DFT results

1. ordered HfSi₀.₅Ge₀.₅O₄ (Cmmm): r²SCAN m_h* (harmonic average over directions) 1.688 m_0, Hill shear modulus 135.8 GPa, Hill-averaged Young's modulus 346.2 GPa, Hill-averaged Poisson ratio 0.275, v_L (polycrystal) 7.519 km s⁻¹
2. CCl3F3Si (C2/m), +2.4% uniaxial strain along [100], other dimensions held: r2SCAN+D3(BJ) (remark: doubtful) m_h* (harmonic average over directions) 2.727 m_0
3. CsH5P2O8 (P-1): PBEsol (remark: doubtful) m_h* (harmonic average over directions) 8.418 m_0
4. ordered CdTe₀.₇₅Se₀.₂₅ (P4̄3m), biaxial ε_∥ = +0.8%, (001) plane: PBEsol m_h* (harmonic average over directions) 0.135 m_0, strain energy per atom 0.468 meV per atom, average in-plane stress (σ_xx + σ_yy)/2 (tensile > 0) 0.329 GPa
5. GaAgSe₂O₈ (C2/m): PBEsol (remark: doubtful) m_h* (harmonic average over directions) 3.244 m_0
6. ZnMg₃CsPAs₂ (Pmm2), biaxial ε_∥ = -1.5%, (010) plane: PBEsol m_h* (harmonic average over directions) 0.368 m_0, median of the optical transition energies 3.824 eV, strain energy per atom 2.843 meV per atom, average in-plane stress (σ_xx + σ_yy)/2 (tensile > 0) -1.215 GPa
7. RbAsS3 (Immm), on the lattice of CsAsS3: r²SCAN (remark: doubtful) m_h* (harmonic average over directions) 1.339 m_0
8. rock-salt SrO (Fm-3m): r²SCAN m_h* (harmonic average over directions) 0.884 m_0, Hill shear modulus 59.94 GPa, Hill-averaged Young's modulus 148.2 GPa, C11 185.0 GPa, C12 47.93 GPa; vs experiment: shear modulus 59.1 GPa (rock salt, single crystal, 298 K, Hill average from single-crystal constants, ultrasonic pulse), Young's modulus 143 GPa (cubic, polycrystal, 293 K), C11 160.1 GPa (cubic, single crystal, 300 K), C12 43.5 GPa (rock salt, single crystal)
9. C₆H₆Cl₂N₂O (P1̄): N12 (remark: doubtful) m_h* (harmonic average over directions) 3.776 m_0
10. C₈H₆N₂O₂S₄ (P1̄), 0.5 GPa: r2SCAN+D3(BJ) m_h* (harmonic average over directions) 0.727 m_0
11. BiS₂ (C2/m): rev-vdW-DF2 m_h* (harmonic average over directions) 0.318 m_0
12. GaBN₂ (P4̄m2), -1% [110] uniaxial strain: HSE06 (remark: doubtful: the result may have an error that comes from the set-up or the analysis) m_h* (harmonic average over directions) 0.582 m_0
13. C₁₀H₁₀O₄S₂ (P1̄): MGGAC m_h* (harmonic average over directions) 1.767 m_0
14. C₄H₆ (C2/m): r²SCAN (remark: doubtful) m_h* (harmonic average over directions) 1.332 m_0
15. ordered PbS₀.₆Se₀.₂Te₀.₂ (R3m): r²SCAN (remark: doubtful) m_h* (harmonic average over directions) 0.155 m_0
16. Zn₂CaO₃ (Pmmn): r²SCAN (remark: doubtful) m_h* (harmonic average over directions) 1.341 m_0
17. CdI3 (C2), +2.4% biaxial strain in the (100) plane, other dimensions held: r²SCAN m_h* (harmonic average over directions) 1.673 m_0, median of the optical transition energies 5.354 eV, strain energy per atom 1.393 meV per atom, average in-plane stress (σ_xx + σ_yy)/2 (tensile > 0) 0.267 GPa
18. SnMg₄Te₅ (Imm2): PBEsol (remark: doubtful) m_h* (harmonic average over directions) 1.271 m_0
19. Cd4BeS5 (R3m): r²SCAN m_h* (harmonic average over directions) 0.441 m_0
20. In2PdHg2Cl8 (C2/m): r2SCAN+rVV10 (remark: doubtful) m_h* (harmonic average over directions) 1.103 m_0
21. ordered Cs₁.₅K₀.₅AgSb (Pm): rMGGAC m_h* (harmonic average over directions) 2.360 m_0
22. CrCs₂OBr₅ (I4mm): PBEsol m_h* (harmonic average over directions) 1.066 m_0, largest atomic spin magnetic moment 1.099 Bohr magnetons
23. ordered Li₄Sn₀.₅Si₀.₅O₄ (Amm2): r²SCAN (remark: doubtful) m_h* (harmonic average over directions) 8.618 m_0
24. AgCaTeI (R3̄m): LDA m_h* (harmonic average over directions) 0.487 m_0
25. Bi3SbS3 (P21/m): r²SCAN m_h* (harmonic average over directions) 0.354 m_0
26. Be2Mg3Se2Te3 (R3m), +2% biaxial strain in the (0001) plane, other dimensions held: SCAN+rVV10 m_h* (harmonic average over directions) 0.495 m_0, strain energy per atom 6.651 meV per atom, average in-plane stress (σ_xx + σ_yy)/2 (tensile > 0) 1.993 GPa
27. C₂H₅O₃Re (P2₁/c): SCAN (remark: doubtful) m_h* (harmonic average over directions) 6.748 m_0
28. NbF₅ (P4/n), 4.5 GPa: r2SCAN+D3(BJ) (remark: doubtful) m_h* (harmonic average over directions) 5.119 m_0
29. NaKRbSb (P6₃mc): r²SCAN m_h* (harmonic average over directions) 0.774 m_0, Hill shear modulus 9.22 GPa, Hill-averaged Young's modulus 22.82 GPa, energy per atom referenced to the P3̄m1 structure 4.49 meV per atom, Hill-averaged Poisson ratio 0.238
30. GaInZnSe₃Te (P1), -1.2% [100] uniaxial strain: PBEsol+D3(BJ) m_h* (harmonic average over directions) 0.271 m_0
31. ZnCa₂SO₆ (R3̄): mTASK m_h* (harmonic average over directions) 1.871 m_0
32. CaH₂Te₂ (P3̄m1): rVV10 m_h* (harmonic average over directions) 0.512 m_0, Hill shear modulus 5.29 GPa, Hill-averaged Young's modulus 14.24 GPa, C11 26.70 GPa, C12 18.48 GPa